DFT results

GGA-PBE predicts that a neutral Na monovacancy (site 3 of 3) in Na5LiF6 in P-3m1, trigonal (36-atom host supercell) has a mean outward shift of the defect site's first shell of neighbours of 0.149 Å and a largest shift of a host atom of 0.217 Å.